Calculated properties

Q: What does HSE06 give for KDy(C2O4)(SO4)·H2O (space group P21/c) (remark: 4f levels left out)?
A: The theoretical electronic band gap is 5.06 eV.

Q: What does r2SCAN+rVV10 give for Na2InPuTe4 (space group P2/m)?
A: The theoretical electronic band gap is 0.00 eV.

Q: What does HSE06 give for C16H16Cl2N4O6 (space group P-1)?
A: The theoretical electronic band gap is 3.59 eV.

Q: What does r2SCAN+rVV10 give for C11H9CuN2O6P (space group P-1)?
A: The theoretical electronic band gap is 1.91 eV.

Q: What does HSE06 give for BaP2TeO8 (space group R32)?
A: The theoretical electronic band gap is 4.39 eV.

Task: estimate the r²SCAN result for Mg2Pd3Au2 (space group C2/m).
Answer: theoretical electronic band gap 0.00 eV

Q: What does HSE06 give for Rb3VO3Se (space group R3c)?
A: The theoretical electronic band gap is 4.23 eV.

Q: What does r2SCAN+rVV10 give for Tl2InPuCl8 (space group P2/m)?
A: The theoretical electronic band gap is 1.10 eV.

Task: estimate the r2SCAN+rVV10 result for NaSrTmCl6 (space group P-31c) (remark: 4f levels left out).
Answer: theoretical electronic band gap 5.59 eV

Task: estimate the HSE06 result for RbNa2AlH6 (space group R3).
Answer: theoretical electronic band gap 3.67 eV

Task: estimate the HSE06 result for La8MgN5 (space group C2/m).
Answer: theoretical electronic band gap 0.00 eV

Q: What does r2SCAN+rVV10 give for K3Sn2Br7 (space group I4/mmm)?
A: The theoretical electronic band gap is 0.96 eV.

Task: estimate the r²SCAN result for PrCd11 (space group Pm-3m) (remark: 4f levels left out).
Answer: theoretical electronic band gap 0.00 eV

Q: What does HSE06 give for Ag5(AsO4)F2 (space group Amm2)?
A: The theoretical electronic band gap is 1.17 eV.

Task: estimate the HSE06 result for Sr3MoO6 (space group P1).
Answer: theoretical electronic band gap 3.66 eV

Task: estimate the HSE06 result for Au2Ga2Sn (space group P63/mmc).
Answer: theoretical electronic band gap 0.00 eV